First-principles data

When a surface Mo atom (bonded to 10 Mo, and to Cl of the adsorbate; level with the adsorbate-free surface's top heavy atom) beside intact adsorbed HfCl4 on bare (110)-oriented molybdenum surface (0.89 nm⁻² coverage) is calculated with PBEsol ΔSCF on r2SCAN+rVV10 geometries (remark: its lab check passed, but had no case like this), the binding energy E_b of the molybdenum 3d5/2 level with respect to the Fermi energy after calibration to one experimental line is 227.73 eV and the Mo 3d5/2 binding energy shift relative to the substrate peak is -0.16 eV.